First-principles data

| Formula | Case | Method | Remark | ⁷¹Ga quadrupolar coupling constant C_Q [MHz] | Asymmetry ηQ of the quadrupole coupling tensor |
|---|---|---|---|---|---|
| amorphous InGaZnO4 with a low mass density of 4.75 g cm⁻³ | Ga atom (neighbours O at 1.82, 1.84 and 1.89 Å; H at 1.64 Å; nearest metal In at 3.16 Å; 1.64 Å from the defect) at an O vacancy holding two H (charge 0; as two H on metals; the missing O was bonded to 2 In and 1 Ga; nearest metals Ga at 1.7 Å, In at 2.0 Å, In at 2.4 Å, Ga at 3.3 Å and Zn at 3.8 Å) | DFT (r2SCAN) | such values missed their lab check; a learned potential made the glass | 18.3 | 0.53 |